Calculated properties

amorphous In-Ga-Zn oxide (In:Ga:Zn = 3:2:1), Ga atom (bonded to 4 O; 3.95 Å from the defect) at interstitial H (charge -1; as a hydroxyl; nearest metals Zn at 2.5 Å, Ga at 2.5 Å, In at 2.7 Å, In at 2.8 Å and Ga at 3.0 Å); LAK on r2SCAN geometries (remark: such values missed their lab check; a learned potential made the glass; metals trap two of the electrons, and in HSE06 such forms are almost never as stable as charge +1); gallium-71 quadrupolar coupling C_Q: -8.7 MHz
polar orthorhombic (Pca21) Hf0.5Zr0.5O2 with La on 6.25% of the cation sites and Ta on 6.25% of the cation sites, stress-free, one quasi-random Hf14Zr14La2Ta2O64 cell, uniform polarization reversal through the tetragonal structure; r2SCAN+rVV10 (remark: not checked against measurements); ferroelectric switching barrier: 40.1 meV per formula unit; energy offset of the reversed-polarization state from the starting state, without dopant migration: -6.8 meV per formula unit; c-axis spontaneous polarization, half the polarization change on switching: 51.5 μC cm⁻²
bare Ru(0001) surface, surface Ru atom (bonded to 9 Ru, and to O of the adsorbate; 0.1 Å above the adsorbate-free surface's top heavy atom) beside intact adsorbed SiMe3(OMe), surface coverage 0.99 nm⁻²; RPBE ΔSCF on r2SCAN+rVV10 geometries (remark: its lab check passed, but had no case like this); Ru 3d5/2 binding energy (referenced to the Fermi level, calibrated to one measured line): 279.76 eV; Ru 3d5/2 core-level shift with respect to the substrate line: -0.24 eV
single Mo adatom on 1 ML pseudomorphic Cu/Ir(111); r2SCAN+rVV10 (remark: not checked against measurements; the adatom is metastable, as it's lower once it enters or rearranges the surface; it may sink or react before it hops; it's partly embedded in the top layer; the added element's arrangement is assumed); ΔE_hop, easy direction: 0.786 eV; exchange diffusion barrier with a surface atom: 0.216 eV
gaseous Ru(PhEt)(cod), name: (1,5-cyclooctadiene)(ethylbenzene)ruthenium; ωB97M-V//ωB97X-D3(BJ) (remark: not checked against measurements; the ion is at best metastable; a dipole-bound anion wouldn't show in this basis); adiabatic electron affinity (AEA): -0.44 eV
substitutional Rh on the Zr site in amorphous Zr₄₁Si₁₁N₄₈, mean of the per-site values; RPBE on r2SCAN geometries (remark: not checked against measurements; a learned potential made the glass; some hops don't start from their lowest state; sites were chosen for an easy hop of the host's atom); vacancy exchange barrier with a neighboring Zr vacancy: 1.16 eV
bare (010) surface of NiSi (space group Pnma, b < a and b < c), C atom (bonded to O and Mo, and to Ni of the surface) of intact adsorbed Mo(CO)6, surface coverage 0.89 nm⁻²; r2SCAN on r2SCAN+rVV10 geometries (remark: the thin slab distorts; the surface is metastable, as it has a lower form; at best metastable, as a reacted form is lower; a bond of the surface opens); C Bader charge (ground state): 0.43 e; C Bader charge (core-hole state, incl. hole charge): -0.24 e; gain in QTAIM electron population of the adsorbate due to the core hole (exaggerates the charge transfer): 1.11
4H-CSi in P6₃mc, no. 186, carbon self-interstitial, 4H polytype, charge +1, spin 1/2, about C1 symmetry, nucleus: C with 4 Si at 1.84 to 1.90 Å, 3.68 Å from the atom with the most spin, mean of 2 alike; HSE06; carbon-13 contact hyperfine coupling: 18.1 MHz; anisotropic ¹³C HFC A_aniso (A∥ = A_iso + 2A_aniso): 3.40 MHz; Voronoi spin population of the atom: 0.032 electrons; PAW-sphere s spin population of the atom: 0.003 electrons; spin-up minus spin-down p occupation in the atom's PAW sphere: 0.017 electrons
clean (100) surface of TiN, (2,4-dimethylpentadienyl)(ethylcyclopentadienyl)ruthenium adsorbed on a full inhibitor layer of aniline (bound by aniline → C6H6N* + ½ H2; 4.5 per nm²), 1.78 nm² of surface per supercell; optB88-vdW//r2SCAN+rVV10 (remark: not checked against measurements; its electronic state is in doubt); molecular adsorption energy (negative if bound): -0.70 eV
O vacancy near the amorphous Al₂O₃/amorphous InGa₃Zn₂O₈ interface, 1.9 Å from interface 2 in a-Al₂O₃, coordinated by 2 Al; TASK (remark: one site in one model; shallow levels aren't counted; a lower structure may be missing); equilibrium charge state over the entire bandgap of amorphous InGa₃Zn₂O₈: 2 e
Cr-doped wurtzite AlN with Cr on 16.7% of cation sites, zero external stress, single Al₄₀Cr₈N₄₈ SQS cell, lowest-lying free (unconstrained) switching path found, 48-f.u. cell; r2SCAN+rVV10 (remark: an electronic state is unsure); volume per cation at the transition state: 21.48 Å³; axial ratio c/a of the saddle-point configuration: 1.584; calculated Eg (at the transition state): 0.30 eV
the gas-phase dissociative electron attachment e⁻ + TaCl3(OH) → TaCl3 + OH⁻; CCSD(T)//ωB97X-D3(BJ) (remark: not checked against measurements; a ground state's spin is unsure); minimum energy thermochemically required for the reaction at 0 K: 3.05 eV
gas-phase reaction ZnH(OMe) → ZnH + OMe; ωB97M-V//PBE0-D3(BJ) (remark: not checked against measurements); bond dissociation enthalpy (BDE) at 298 K: 356.6 kJ mol⁻¹; Gibbs free energy change of the reaction at 298 K and 1 bar: 315 kJ mol⁻¹; Gibbs free energy change of the reaction at 500 K and 1 bar: 285 kJ mol⁻¹; Gibbs free energy change of the reaction at 700 K and 1 bar: 256 kJ mol⁻¹
B(OEt)3 adsorbed on α-cristobalite SiO2(101) with 4.9 single silanols per nm², intact molecule, surface coverage 0.61 nm^-2; RPBE-D3//r2SCAN+rVV10 (remark: the same calculation in r2SCAN+rVV10 missed its lab check); adsorbate binding energy Eb (more negative = stronger binding): -0.88 eV
InGaZnO₄ (amorphous, low density, 5.53 g/cm³), O atom (bonded to 1 In, 1 Ga and 1 Zn at 1.80 to 2.14 Å), non-defective cell, melt-quench realization 1; LAK on r2SCAN geometries (remark: such values missed their lab check; a learned potential made the glass); electric quadrupole coupling constant C_Q of the O-17 nucleus: 4.66 MHz
amorphous indium gallium zinc oxide with an atomic ratio of In:Ga:Zn = 2:1:1, O atom (neighbours Ga at 1.88 Å (which has 4 O), In at 2.12 Å (5 O), In at 2.27 Å (6 O), In at 2.51 Å (5 O); 2.84 Å from the defect) at an O vacancy holding one H (charge +1; as H on metal; the missing O was bonded to 3 In and 1 Ga; nearest metals In at 2.0 Å, Ga at 2.0 Å, In at 2.7 Å, In at 3.3 Å and Ga at 3.6 Å); LAK on r2SCAN geometries (remark: such values missed their lab check; a learned potential made the glass); electric quadrupole coupling constant C_Q of the O-17 nucleus: -1.52 MHz; electric field gradient asymmetry parameter: 0.68